DFT results

Crystal	System	Functional	Remark	Optical band gap widening of the undoped host with the same number of electrons in the rigid-band model [eV]	m*_opt (undoped host, rigid bands, same electron concentration) [mₑ]	Unscreened plasma energy of the undoped host in the rigid-band approximation at the same electron concentration [eV]
InAs (F-43m) with Ge on 1.56% of the In sites (2.8×10²⁰ cm⁻³)	periodic array of neutral dopants, at the undoped r2SCAN+rVV10 lattice, no spin-orbit coupling	TASK on r2SCAN geometries	the same calculation in HSE06 missed its lab check	1.230	0.255	1.23
bulk InAs (F-43m) in which Se substitutes for 6.25% of the As (N_Se = 1.1×10²¹ cm⁻³)	ordered neutral dopants, r2SCAN+rVV10 lattice parameters of the pristine host, spin-orbit coupling neglected	r2SCAN	the same calculation in HSE06 missed its lab check	1.569	0.256	2.45